Relaxed structures from a DFT study of a Ga vacancy near the interface of HfO2 on GaN(0001)

They can include metastable forms and reference structures, such as a clean host or a free molecule. Learned potentials proposed many of the starting structures, and made any amorphous part.

A periodic cell (Ga74H4Hf36N75O73, net moment 1 μB), relaxed in r2SCAN:
262
Lattice="11.4785 0 0 -0.4415 11.47 0 0.3635 -0.1144 23.3649" pbc="T T T"
N 6.72 0.421 0.074
N 8.947 2.602 0.072
N 5.778 3.374 0.073
N 2.566 3.971 0.099
N 10.974 4.724 0.134
N 4.895 6.373 0.095
N 1.833 7.023 0.118
N 10.249 7.871 0.088
N 0.996 10.253 0.097
N 0.569 1.586 0.173
N 7.002 8.633 0.19
N 4.167 9.344 0.201
N 8.01 5.636 0.263
N 9.328 10.925 0.32
N 3.671 0.977 0.36
Ga 4.371 4.566 0.72
Ga 0.555 8.43 0.686
Ga 8.816 9.076 0.716
Ga 2.799 10.594 0.75
Ga 8.483 0.846 0.779
Ga 10.731 2.911 0.809
Ga 7.545 3.788 0.779
Ga 1.259 5.258 0.781
Ga 9.834 6.107 0.822
Ga 5.845 10.078 0.826
Ga 5.395 1.626 0.871
Ga 2.246 2.198 0.889
Ga 6.627 6.858 0.938
Ga 3.556 7.598 0.865
Ga -0.338 11.384 0.98
N 8.469 0.763 2.747
N 4.44 4.577 2.71
N 1.357 5.308 2.74
N 0.512 8.395 2.686
N 8.886 9.135 2.718
N 2.726 10.664 2.741
N 5.38 1.539 2.803
N 2.268 2.252 2.826
N 10.677 3.002 2.782
N 7.573 3.817 2.752
N 9.778 6.101 2.777
N 6.662 6.86 2.836
N 3.576 7.615 2.797
N 5.834 9.973 2.778
N -0.374 11.413 2.878
Ga 6.712 0.268 3.424
Ga 3.61 0.971 3.401
Ga 8.9 2.537 3.405
Ga 5.79 3.341 3.399
Ga 2.7 4.057 3.395
Ga 11.087 4.801 3.406
Ga 8.013 5.594 3.431
Ga 1.804 7.101 3.36
Ga 10.229 7.894 3.376
Ga 7.132 8.661 3.404
Ga 4.059 9.402 3.364
Ga 0.983 10.135 3.414
Ga 9.308 10.911 3.406
Ga 0.504 1.747 3.458
Ga 4.88 6.342 3.469
N 1.61 7.048 5.281
N 4.103 9.599 5.281
N 6.714 0.237 5.37
N 3.599 0.983 5.358
N 0.497 1.757 5.401
N 8.899 2.526 5.372
N 5.802 3.295 5.354
N 2.708 4.049 5.359
N 11.092 4.806 5.375
N 8.024 5.594 5.383
N 4.967 6.299 5.354
N 10.218 7.886 5.353
N 7.146 8.643 5.365
N 0.947 10.161 5.376
N 9.326 10.924 5.366
Ga 8.469 0.74 6.013
Ga 5.374 1.504 5.966
Ga 2.276 2.265 5.982
Ga 10.656 3.035 6.032
Ga 7.568 3.809 5.988
Ga 4.471 4.601 5.986
Ga 1.39 5.296 6.018
Ga 9.785 6.101 6.008
Ga 6.646 6.87 6.001
Ga 0.489 8.404 6.034
Ga 8.893 9.148 6.024
Ga 5.845 9.909 6.01
Ga 2.696 10.672 6.01
Ga 11.089 11.438 5.998
N 5.384 1.482 7.911
N 2.277 2.266 7.931
N 7.586 3.793 7.948
N 4.488 4.555 7.938
N 11.536 -0.022 7.956
N 8.471 0.72 7.969
N 10.67 3.04 8.009
N 1.379 5.32 7.982
N 9.783 6.099 7.978
N 6.687 6.872 7.974
N 0.48 8.383 7.986
N 8.891 9.154 7.986
N 5.813 9.908 7.955
N 2.71 10.675 7.95
N 3.578 7.621 8.251
Ga 3.618 1.004 8.541
Ga 5.809 3.263 8.531
Ga 6.698 0.217 8.59
Ga 0.531 1.746 8.602
Ga 8.89 2.501 8.586
Ga 2.733 4.041 8.558
Ga 11.089 4.835 8.645
Ga 8.008 5.588 8.582
Ga 4.944 6.313 8.593
Ga 1.767 7.098 8.629
Ga 7.128 8.653 8.646
Ga 4.058 9.453 8.604
Ga 0.936 10.18 8.582
Ga 9.352 10.925 8.648
Ga 10.185 7.877 8.655
N 6.699 0.197 10.537
N 3.64 1.003 10.465
N 5.812 3.247 10.461
N 2.762 4.03 10.495
N 7.979 5.58 10.537
N 0.93 10.192 10.513
N 0.562 1.758 10.578
N 8.89 2.476 10.559
N 4.885 6.343 10.576
N 1.78 7.107 10.618
N 10.178 7.875 10.616
N 7.114 8.675 10.6
N 4.03 9.421 10.565
N 9.374 10.929 10.615
N 11.101 4.85 10.66
Ga 2.367 2.26 11.138
Ga 10.668 3.021 11.082
Ga 7.545 3.777 11.055
Ga 4.526 4.516 11.134
Ga 0.455 8.447 11.141
Ga 2.701 10.717 11.095
Ga 8.439 0.665 11.18
Ga 5.394 1.487 11.165
Ga 1.463 5.263 11.158
Ga 6.673 6.888 11.155
Ga 3.564 7.649 11.19
Ga 11.573 -0.024 11.269
Ga 9.697 6.112 11.309
Ga 5.774 9.94 11.285
Ga 8.874 9.156 11.362
O 10.592 2.8 12.935
O 7.51 3.666 12.923
H 8.855 9.244 12.912
O 2.495 11.027 12.874
O 5.361 1.279 12.967
O 2.505 2.382 13.029
O 4.814 4.218 12.957
O 2.073 5.258 12.96
O 6.412 6.896 12.994
O 0.617 8.629 13.011
O 0.324 0.082 13.138
O 8.301 0.606 13.104
O 9.236 6.227 13.081
O 3.388 7.866 13.078
O 5.629 9.927 13.14
Hf 8.81 2.466 13.913
Hf 1.538 7.045 13.893
Hf 0.695 1.934 13.994
Hf 6.461 5.1 14.096
Hf 3.915 0.829 14.173
Hf 5.137 8.037 14.188
Hf 3.364 4.347 14.357
Hf 1.226 10.197 14.35
O 4.713 6.033 14.62
Hf 6.88 11.083 14.645
O 11.44 5.981 14.679
Hf 9.432 6.187 15.02
O 6.819 9.002 14.975
O 8.934 4.107 15.062
O 1.872 0.807 15.164
O 1.487 3.414 15.204
O 3.081 10.449 15.173
O 10.457 1.846 15.373
O 2.421 5.919 15.431
O 5.561 0.394 15.55
O 7.748 1.702 15.525
O 3.978 2.536 15.462
O 1.456 8.278 15.483
O 7.436 6.329 15.584
O 6.031 4.096 15.78
O 11.324 10.16 15.809
O 8.549 10.723 15.871
O 4.297 8.381 16.116
O 9.696 7.94 16.233
Hf 0.699 4.95 16.329
Hf 10.711 0.18 16.679
Hf 6.006 2.225 16.706
Hf 7.833 8.838 16.657
Hf 9.367 3.14 16.915
O 9.992 5.257 16.856
Hf 4.194 10.393 16.859
Hf 2.984 7.133 17.006
Hf 2.517 2.215 17.051
O 6.242 10.177 17.124
Hf -0.004 8.592 17.192
O 4.657 5.862 17.309
O 2.432 4.353 17.366
Hf 6.681 5.463 17.427
O 0.722 6.595 17.52
O 0.843 1.197 17.557
O 7.537 3.45 17.593
O 11.393 3.598 17.609
O 3.552 0.518 17.709
O 6.892 7.51 17.912
O 2.06 8.911 17.863
O 9.797 1.434 18.046
O 4.429 2.833 18.105
O 10.644 10.21 18.202
O 6.12 0.924 18.35
O 8.207 9.582 18.66
Hf 3.831 4.736 18.8
O 8.427 5.807 18.803
O 4.434 9.836 18.846
Hf 10.404 5.629 18.86
O 3.075 6.728 19.069
O 10.429 7.663 19.114
Hf 11.527 2.263 19.197
Hf 6.387 10.574 19.158
O 2.135 2.712 19.317
O 5.87 4.856 19.255
Hf 4.322 1.153 19.626
O 10.064 3.724 19.628
Hf 7.924 7.593 19.711
Hf 2.857 8.941 19.715
Hf 9.646 10.488 19.954
O 11.397 0.576 20.325
O 8.359 0.175 20.429
O 6.447 8.926 20.433
O 2.351 10.735 20.352
O 5.71 0.062 20.74
O 5.539 2.513 20.695
O 1.356 5.124 20.708
O 1.348 7.904 20.831
O 3.896 4.708 20.953
O 9.041 8.755 21.002
O 10.06 5.907 21.061
O 4.001 7.929 21.12
Hf 6.149 4.418 21.172
O 6.902 6.464 21.168
O 11.172 9.871 21.239
O 2.955 1.496 21.335
O 11.67 2.867 21.287
O 7.926 3.425 21.265
Hf 10.841 7.84 21.297
Hf 2.138 3.353 21.43
Hf 2.632 6.444 21.406
Hf 7.088 1.344 21.495
Hf 1.443 -0.047 21.619
Hf 9.982 3.932 21.666
Hf 5.787 8.026 22.052
H 8.272 5.761 22.637
H 3.991 0.971 22.707
H 9.794 10.815 22.673

A periodic cell (Ga74H4Hf36N75O73, charge +3), relaxed in r2SCAN:
262
Lattice="11.4785 0 0 -0.4415 11.47 0 0.3635 -0.1144 23.3649" pbc="T T T"
N 6.709 0.367 0.104
N 8.947 2.563 0.079
N 5.788 3.301 0.076
N 2.556 3.917 0.098
N 10.981 4.688 0.135
N 1.807 6.989 0.079
N 10.236 7.845 0.094
N 1.002 10.22 0.126
N 0.552 1.538 0.188
N 6.994 8.626 0.222
N 4.157 9.326 0.226
N 8.021 5.596 0.262
N 4.891 6.345 0.297
N 9.328 10.896 0.332
N 3.663 0.925 0.404
Ga 4.355 4.473 0.624
Ga 0.541 8.398 0.685
Ga 8.82 9.057 0.709
Ga 8.479 0.808 0.77
Ga 10.732 2.873 0.801
Ga 7.55 3.744 0.756
Ga 1.262 5.229 0.76
Ga 9.851 6.077 0.806
Ga 3.485 7.611 0.817
Ga 2.789 10.551 0.794
Ga 5.39 1.567 0.882
Ga 2.23 2.148 0.879
Ga 6.691 6.851 0.894
Ga 5.822 10.042 0.866
Ga -0.341 11.339 0.99
N 7.572 3.784 2.749
N 4.427 4.469 2.701
N 1.354 5.271 2.725
N 0.507 8.359 2.688
N 8.876 9.107 2.725
N 8.459 0.725 2.753
N 5.375 1.493 2.824
N 2.265 2.195 2.832
N 10.672 2.965 2.78
N 9.775 6.072 2.774
N 3.531 7.579 2.804
N 2.755 10.588 2.837
Ga 4.862 6.277 2.874
N 6.671 6.825 2.866
N 5.795 9.92 2.858
N -0.373 11.371 2.892
Ga 6.712 0.235 3.418
Ga 3.606 0.924 3.41
Ga 0.493 1.707 3.445
Ga 8.903 2.501 3.391
Ga 5.809 3.285 3.361
Ga 2.662 4.006 3.352
Ga 11.085 4.764 3.386
Ga 8.03 5.548 3.4
Ga 1.759 7.052 3.433
Ga 10.229 7.868 3.368
Ga 7.138 8.644 3.392
Ga 4.051 9.3 3.449
Ga 0.975 10.089 3.428
Ga 9.309 10.885 3.398
N 5.815 3.302 5.334
N 2.674 4.026 5.328
N 1.725 7.061 5.317
N 6.703 0.224 5.373
N 3.61 0.929 5.377
N 0.484 1.735 5.395
N 8.886 2.518 5.366
N 11.082 4.772 5.362
N 8.01 5.577 5.369
N 10.198 7.882 5.354
N 7.152 8.672 5.366
N 0.955 10.134 5.393
N 9.327 10.934 5.364
N 4.052 9.202 5.594
Ga 8.478 0.744 6.022
Ga 5.371 1.463 5.981
Ga 2.24 2.206 5.978
Ga 10.653 3.021 6.027
Ga 7.589 3.791 6.007
Ga 4.373 4.261 6.038
Ga 1.374 5.36 5.967
Ga 9.843 6.093 5.998
Ga 0.531 8.332 5.981
Ga 8.956 9.18 6.029
Ga 11.096 11.419 6.003
Ga 7 6.972 6.106
Ga 5.904 9.951 6.064
Ga 2.675 10.644 6.062
N 4.109 7.962 6.244
N 3.922 7.901 7.52
N 5.384 1.533 7.912
N 2.276 2.306 7.917
N 7.595 3.819 7.945
N 4.48 4.615 7.88
N 11.535 0 7.956
N 8.48 0.75 7.97
N 10.674 3.054 8.002
N 1.381 5.343 7.955
N 9.79 6.118 7.969
N 6.724 6.904 7.969
N 0.482 8.419 7.963
N 8.899 9.184 7.986
N 5.853 9.982 7.977
N 2.691 10.744 7.98
Ga 5.834 3.299 8.549
Ga 4.943 6.384 8.498
Ga 6.72 0.29 8.624
Ga 3.612 1.065 8.565
Ga 0.531 1.765 8.615
Ga 8.905 2.519 8.605
Ga 2.704 4.07 8.566
Ga 8.039 5.587 8.617
Ga 4.073 9.584 8.602
Ga 0.924 10.213 8.601
Ga 11.073 4.831 8.654
Ga 1.563 7.072 8.67
Ga 10.169 7.903 8.668
Ga 7.151 8.725 8.688
Ga 9.36 10.96 8.671
N 5.809 3.3 10.45
N 4.857 6.412 10.444
N 3.642 1.044 10.472
N 2.763 4.064 10.476
N 7.972 5.611 10.54
N 4.024 9.445 10.515
N 0.926 10.222 10.518
N 6.694 0.244 10.55
N 0.565 1.789 10.576
N 8.889 2.507 10.561
N 1.792 7.14 10.561
N 10.181 7.898 10.617
N 7.117 8.715 10.607
N 9.373 10.958 10.625
N 11.1 4.878 10.655
Ga 10.669 3.045 11.102
Ga 7.547 3.804 11.078
Ga 4.521 4.578 11.106
Ga 6.657 6.925 11.129
Ga 2.698 10.753 11.095
Ga 8.439 0.695 11.209
Ga 5.389 1.539 11.183
Ga 2.365 2.293 11.159
Ga 1.462 5.283 11.167
Ga 3.562 7.691 11.175
Ga 0.451 8.489 11.158
Ga 11.573 0.01 11.289
Ga 9.693 6.14 11.332
Ga 5.766 9.98 11.293
Ga 8.881 9.187 11.384
O 10.59 2.816 12.94
O 7.505 3.683 12.928
O 4.8 4.282 12.912
O 2.059 5.294 12.943
O 6.364 6.917 12.944
H 8.866 9.254 12.929
O 2.499 11.054 12.864
O 5.36 1.34 12.972
O 2.495 2.43 13.031
O 3.38 7.876 13.035
O 0.624 8.634 13.007
O 0.328 0.103 13.145
O 8.298 0.625 13.113
O 9.216 6.242 13.088
O 5.599 9.954 13.128
Hf 8.809 2.483 13.935
Hf 1.525 7.055 13.921
Hf 0.687 1.956 14.019
Hf 6.46 5.135 14.084
Hf 3.924 0.847 14.176
Hf 5.118 8.065 14.181
Hf 3.365 4.361 14.346
Hf 1.234 10.219 14.356
O 4.709 6.058 14.613
O 11.436 5.994 14.687
Hf 6.884 11.102 14.667
Hf 9.432 6.198 15.035
O 6.81 9.017 14.954
O 8.936 4.122 15.074
O 1.896 0.824 15.156
O 1.487 3.434 15.211
O 3.096 10.451 15.151
O 10.458 1.856 15.379
O 3.979 2.566 15.445
O 2.422 5.92 15.44
O 5.559 0.417 15.544
O 7.759 1.708 15.541
O 1.462 8.296 15.491
O 7.427 6.363 15.564
O 6.037 4.114 15.755
O -0.142 10.178 15.816
O 8.551 10.724 15.869
O 4.294 8.391 16.11
O 9.695 7.954 16.233
Hf 0.694 4.962 16.349
Hf 7.824 8.837 16.641
Hf 10.698 0.18 16.688
Hf 6.001 2.244 16.706
Hf 4.195 10.406 16.849
Hf 9.36 3.147 16.93
O 9.975 5.273 16.874
Hf 2.521 2.218 17.036
Hf 2.982 7.153 17.008
O 6.245 10.195 17.104
Hf -0.008 8.606 17.195
O 4.643 5.864 17.301
O 2.405 4.35 17.396
Hf 6.675 5.474 17.401
O 0.838 1.212 17.539
O 0.718 6.615 17.528
O 7.524 3.464 17.59
O 11.383 3.616 17.63
O 3.548 0.521 17.688
O 6.89 7.51 17.905
O 2.059 8.925 17.867
O 9.799 1.439 18.058
O 4.434 2.85 18.082
O 10.632 10.211 18.211
O 6.097 0.928 18.348
O 8.193 9.577 18.662
Hf 3.822 4.742 18.79
O 8.409 5.791 18.844
O 4.437 9.833 18.835
Hf 10.396 5.614 18.881
O 3.088 6.749 19.079
O 10.37 7.65 19.135
Hf 6.379 10.594 19.144
Hf 11.535 2.248 19.189
O 5.871 4.861 19.223
O 2.201 2.623 19.322
Hf 4.284 1.162 19.609
O 10.06 3.697 19.639
Hf 7.921 7.598 19.695
Hf 2.856 8.969 19.712
Hf 9.627 10.488 19.963
O 11.385 0.571 20.328
O 2.322 10.757 20.326
O 8.339 0.174 20.433
O 6.436 8.946 20.441
O 1.379 5.074 20.585
O 5.684 0.06 20.74
O 5.527 2.511 20.677
O 1.31 7.908 20.789
O 3.915 4.725 20.965
O 9.012 8.755 21.02
Hf 6.181 4.394 21.092
O 10.088 5.875 21.089
O 6.857 6.471 21.204
O 3.978 7.931 21.156
O 0.231 2.853 21.287
O 7.935 3.4 21.269
Hf 2.582 6.442 21.32
Hf 10.812 7.842 21.292
O 11.147 9.874 21.271
O 2.964 1.472 21.392
Hf 2.176 3.331 21.396
Hf 7.055 1.321 21.503
Hf 1.424 -0.044 21.622
Hf 9.999 3.896 21.659
Hf 5.778 8.047 22.02
H 8.293 5.708 22.631
H 3.981 0.892 22.745
H 9.809 10.782 22.686

A periodic cell (Ga74H4Hf36N75O73, charge +4, net moment 1 μB), relaxed in r2SCAN:
262
Lattice="11.4785 0 0 -0.4415 11.47 0 0.3635 -0.1144 23.3649" pbc="T T T"
N 6.698 0.41 0.102
N 8.923 2.596 0.101
N 5.75 3.385 0.13
N 2.567 3.961 0.128
N 4.887 6.376 0.138
N 10.22 7.867 0.078
N 0.994 10.271 0.122
N 0.549 1.593 0.209
N 10.935 4.713 0.162
N 1.815 7.024 0.202
N 6.972 8.633 0.241
N 4.156 9.36 0.237
N 7.974 5.645 0.299
N 9.316 10.925 0.323
N 3.658 0.968 0.401
Ga 0.509 8.465 0.578
Ga 4.357 4.581 0.716
Ga 1.22 5.205 0.705
Ga 8.796 9.079 0.678
Ga 8.464 0.84 0.774
Ga 10.703 2.896 0.805
Ga 7.527 3.788 0.778
Ga 9.802 6.111 0.798
Ga 3.58 7.623 0.797
Ga 5.822 10.081 0.844
Ga 2.793 10.591 0.761
Ga 5.383 1.631 0.875
Ga 2.232 2.19 0.887
Ga 6.597 6.862 0.964
Ga -0.359 11.391 0.975
N 0.455 8.416 2.679
N 8.862 9.14 2.714
N 8.446 0.75 2.757
N 5.368 1.552 2.827
N 2.268 2.24 2.848
N 10.652 2.989 2.795
N 7.554 3.819 2.769
N 4.424 4.617 2.788
N 1.316 5.265 2.752
N 9.742 6.103 2.779
Ga 1.735 7.078 2.844
N 3.528 7.611 2.803
N 2.738 10.631 2.819
N 6.61 6.863 2.905
N 5.786 9.96 2.85
N -0.383 11.407 2.888
Ga 10.182 7.892 3.336
Ga 6.693 0.275 3.424
Ga 3.614 0.961 3.401
Ga 0.492 1.745 3.438
Ga 8.872 2.527 3.391
Ga 5.78 3.353 3.395
Ga 2.686 4.039 3.373
Ga 11.029 4.786 3.364
Ga 7.986 5.587 3.422
Ga 4.827 6.386 3.442
Ga 7.126 8.674 3.397
Ga 4.042 9.353 3.386
Ga 0.969 10.14 3.391
Ga 9.295 10.914 3.393
N 10.206 7.868 5.332
N 6.679 0.237 5.377
N 3.631 0.893 5.368
N 0.507 1.777 5.394
N 8.863 2.528 5.367
N 5.758 3.388 5.365
N 2.713 4.054 5.351
N 11.048 4.816 5.351
N 7.978 5.612 5.386
N 7.161 8.67 5.366
N 0.978 10.144 5.362
N 9.336 10.937 5.364
N 4.085 9.051 5.547
N 4.757 6.677 5.555
Ga 11.523 0.015 6.003
Ga 8.455 0.741 6.024
Ga 5.371 1.536 5.983
Ga 2.305 2.18 5.986
Ga 10.606 2.997 6.036
Ga 7.554 3.817 6.009
Ga 4.429 4.631 6.041
Ga 9.754 6.102 6.031
Ga 8.881 9.189 6.04
Ga 5.891 9.929 6.045
Ga 2.729 10.59 6.048
Ga 1.264 4.949 6.109
Ga 6.743 6.936 6.055
Ga 0.237 8.615 6.118
N 3.991 7.748 6.155
N 3.748 7.678 7.589
N 11.566 -0.01 7.943
N 5.407 1.51 7.91
N 2.305 2.273 7.915
N 7.607 3.809 7.948
N 4.509 4.593 7.942
N 1.409 5.328 7.943
N 8.498 0.733 7.966
N 10.695 3.06 7.995
N 9.802 6.11 7.975
N 6.735 6.902 7.98
N 0.519 8.395 7.953
N 8.938 9.166 7.984
N 5.867 9.934 7.961
N 2.747 10.677 7.952
Ga 1.852 7.122 8.499
Ga 6.728 0.253 8.615
Ga 3.653 1.019 8.561
Ga 0.553 1.762 8.618
Ga 8.911 2.512 8.606
Ga 5.84 3.279 8.553
Ga 2.776 4.027 8.583
Ga 8.033 5.587 8.614
Ga 4.99 6.348 8.573
Ga 4.113 9.467 8.575
Ga 0.973 10.224 8.603
Ga 11.085 4.848 8.684
Ga 10.194 7.871 8.692
Ga 7.178 8.684 8.686
Ga 9.38 10.946 8.67
N 6.721 0.216 10.54
N 3.667 1.016 10.464
N 5.834 3.269 10.459
N 2.787 4.038 10.482
N 8.003 5.594 10.539
N 4.9 6.381 10.505
N 1.863 7.13 10.451
N 4.058 9.407 10.497
N 0.961 10.206 10.5
N 0.587 1.772 10.568
N 8.917 2.491 10.556
N 10.223 7.882 10.614
N 7.157 8.691 10.61
N 9.403 10.941 10.616
N 11.133 4.869 10.652
Ga 10.695 3.032 11.101
Ga 7.569 3.788 11.074
Ga 4.55 4.544 11.127
Ga 1.504 5.298 11.124
Ga 0.517 8.447 11.102
Ga 2.741 10.722 11.089
Ga 8.464 0.677 11.2
Ga 5.419 1.51 11.185
Ga 2.389 2.267 11.158
Ga 6.698 6.905 11.161
Ga 3.595 7.663 11.186
Ga 11.601 -0.012 11.28
Ga 9.721 6.124 11.329
Ga 5.797 9.951 11.283
Ga 8.919 9.171 11.387
O 10.604 2.808 12.935
O 7.517 3.669 12.921
O 4.817 4.238 12.932
O 2.079 5.303 12.915
H 8.914 9.246 12.93
O 2.513 11.041 12.851
O 5.386 1.296 12.974
O 2.507 2.411 13.027
O 6.395 6.889 12.973
O 3.395 7.863 13.039
O 0.664 8.615 12.957
O 0.344 0.09 13.131
O 8.314 0.61 13.101
O 9.238 6.248 13.075
O 5.612 9.926 13.116
Hf 8.819 2.47 13.924
Hf 1.53 7.044 13.912
Hf 0.699 1.943 14.012
Hf 6.47 5.101 14.103
Hf 3.935 0.829 14.174
Hf 5.128 8.036 14.186
Hf 3.368 4.351 14.342
Hf 1.239 10.204 14.334
O 4.715 6.029 14.616
Hf 6.881 11.091 14.648
O 11.44 5.981 14.673
Hf 9.432 6.198 15.022
O 6.81 9.01 14.951
O 8.915 4.117 15.06
O 3.095 10.435 15.144
O 1.906 0.816 15.155
O 1.489 3.426 15.198
O 10.462 1.855 15.373
O 3.988 2.548 15.443
O 2.426 5.92 15.429
O 7.754 1.7 15.526
O 1.44 8.3 15.473
O 5.561 0.391 15.554
O 7.431 6.35 15.576
O 6.032 4.102 15.784
O -0.144 10.186 15.79
O 8.545 10.721 15.867
O 4.283 8.361 16.109
O 9.704 7.95 16.223
Hf 0.699 4.955 16.332
Hf 7.827 8.824 16.633
Hf 10.696 0.175 16.679
Hf 6.013 2.221 16.707
O 9.982 5.27 16.844
Hf 4.184 10.37 16.848
Hf 9.357 3.143 16.913
Hf 2.534 2.2 17.023
Hf 2.985 7.113 17.027
O 6.236 10.166 17.109
Hf 0.009 8.604 17.156
O 4.645 5.863 17.331
O 2.427 4.34 17.364
Hf 6.679 5.46 17.416
O 0.837 1.233 17.539
O 0.739 6.609 17.507
O 7.533 3.443 17.592
O 3.547 0.5 17.699
O 11.371 3.65 17.656
O 6.895 7.501 17.905
O 2.086 8.9 17.863
O 9.799 1.439 18.046
O 4.423 2.809 18.099
O 10.658 10.203 18.194
O 6.121 0.922 18.364
O 8.218 9.568 18.642
Hf 3.832 4.697 18.791
O 8.413 5.776 18.804
O 4.438 9.838 18.848
Hf 10.385 5.585 18.852
O 3.06 6.702 19.128
O 10.4 7.624 19.13
Hf 6.398 10.569 19.129
Hf 11.515 2.257 19.187
O 5.87 4.825 19.244
O 2.14 2.733 19.347
Hf 4.32 1.109 19.618
O 10.03 3.692 19.642
Hf 7.944 7.58 19.681
Hf 2.865 8.95 19.718
Hf 9.646 10.474 19.944
O 11.4 0.563 20.312
O 2.34 10.749 20.32
O 8.362 0.159 20.424
O 6.463 8.924 20.412
O 5.709 0.028 20.742
O 5.525 2.485 20.712
O 1.304 5.136 20.775
O 1.35 7.923 20.867
O 3.88 4.694 20.952
O 9.028 8.751 21.006
Hf 6.147 4.384 21.136
O 10.029 5.879 21.082
O 6.888 6.459 21.171
Hf 10.825 7.816 21.248
O 4.003 7.953 21.164
O 11.667 2.849 21.297
O 7.91 3.394 21.293
O 11.165 9.857 21.251
O 2.949 1.471 21.373
Hf 2.137 3.331 21.39
Hf 2.631 6.434 21.357
Hf 7.079 1.302 21.48
Hf 1.43 -0.046 21.587
Hf 9.962 3.91 21.651
Hf 5.819 8.023 21.999
H 3.968 0.95 22.743
H 8.227 5.761 22.67
H 9.79 10.825 22.676
